FeB-type MnB (space group #62) (-1.5% axial strain in the [010] direction) was studied in DFT-PBEsol, where its maximum distance from B to its first-shell neighbors equals 1.784 angstrom and its average lateral strain equals 0.423 %.

Within r²SCAN+rVV10, Ge₂H₁₂B₂N₂ (space group #14) (P = 4 GPa) is found to have a maximum distance from B to its first-shell neighbors of 1.215 angstrom and a dilatation ΔV/V of -17.01 %.

Sr₂CoB₂O₆ (space group #12) ((001) plane strained biaxially by +3%) was studied in DFT-PBEsol, where its maximum distance from B to its first-shell neighbors equals 1.407 angstrom and its (001) out-of-plane strain equals -2.812 %.

Within DFT-r2SCAN, Ga₂AlB₂As₅ (space group #8) ((010) plane strained biaxially by +1%) is found to have a maximum distance from B to its first-shell neighbors of 2.222 angstrom and a (010) out-of-plane strain of -0.410 %.